Simulation summary

B3LYP gives MgNdPO [R3̄m, rhombohedral] a net magnetic moment of 0.75 μB/atom.

v2-sregTM predicts that Pd₂RuFe [P3m1, trigonal] has a net magnetic moment of 0.54 μB/atom.

rMS-RPBEl gives Al₅CoAg₄ [P4/mmm, tetragonal] a net magnetic moment of 0.08 μB/atom.

r2SCAN meta-GGA predicts that Ir₈ReMn [P4/m, tetragonal] (spins 120° spiral) has a net magnetic moment of 0.00 μB/atom.

revTPSS gives IrCo2PtSi4 [Pmmm] a net magnetic moment of 0.17 μB/atom.

DFT (PBEsol) gives BaMnZnF6 [P312] a net magnetic moment of 0.56 μB/atom.

rSCAN predicts that FeAs [P6₃/mmc, hexagonal] (remark: not the ground state) has a net magnetic moment of 0.79 μB/atom.

r2SCAN meta-GGA gives HfMnAu6 [C2/m] (+1.2% uniaxial strain along [010]) a net magnetic moment of 0.57 μB/atom.